Calculated properties

1. Mg₂CsRbF₆ in P4/mmm, tetragonal: DFT (PBEsol) mass density 4.538 g/cm3, nearest-neighbor distance averaged over all atoms 2.215 angstrom, unit cell dimension a 4.115 angstrom, unit-cell edge length c 8.233 angstrom, average Cs-site bond length (12 nearest neighbors) 2.943 angstrom
2. cubic SnBaO₃ in Pm3̄m, cubic: DFT (PBE) mass density 6.870 g/cm3, nearest-neighbor distance averaged over all atoms 2.268 angstrom, unit cell dimension a 4.189 angstrom, average Ba-site bond length (12 nearest neighbors) 2.962 angstrom [experimental value: density 7.232 g/cm³ (perovskite type, X-ray cell volume), a = 4.11 Å (cubic)]
3. ScGa₃In₂N₆ in P3m1, trigonal: DFT (PBEsol) mass density 5.949 g/cm3, nearest-neighbor distance averaged over all atoms 1.990 angstrom, unit cell dimension a 3.353 angstrom, unit-cell edge length c 16.28 angstrom, average Sc-site bond length (4 nearest neighbors) 2.063 angstrom
4. NiY₂O₄ in I4/mmm, tetragonal: DFT (PBEsol) mass density 5.989 g/cm3, nearest-neighbor distance averaged over all atoms 2.075 angstrom, unit cell dimension a 3.783 angstrom, unit-cell edge length c 11.64 angstrom, average Ni-site bond length (4 nearest neighbors) 1.891 angstrom
5. ScGe₂SbS₅ in P3m1, trigonal: rVV10 mass density 3.925 g/cm3, nearest-neighbor distance averaged over all atoms 2.657 angstrom, unit cell dimension a 3.863 angstrom, unit-cell edge length c 15.46 angstrom, average distance from the S site to the atoms in its nearest-neighbour shell 2.709 angstrom
6. AuCo in R3̄m, rhombohedral: DFT (PBEsol) mass density 15.13 g/cm3, nearest-neighbor distance averaged over all atoms 2.674 angstrom, unit cell dimension a 2.744 angstrom, unit-cell edge length c 12.92 angstrom, average Co-site bond length (12 nearest neighbors) 2.709 angstrom
7. Zr₃HfSe₈ in P4̄3m, cubic: DFT (r2SCAN) mass density 6.271 g/cm3, nearest-neighbor distance averaged over all atoms 2.668 angstrom, unit cell dimension a 6.596 angstrom, average Se-site bond length (10 nearest neighbors) 3.161 angstrom
8. Pt₃RuGeSi₃ in Pm, monoclinic: DFT (PBE) mass density 11.44 g/cm3, nearest-neighbor distance averaged over all atoms 2.439 angstrom, unit cell dimension a 5.538 angstrom, cell parameter along the b axis 3.591 angstrom, unit-cell edge length c 6.155 angstrom, conventional unit cell angle β 90.43 deg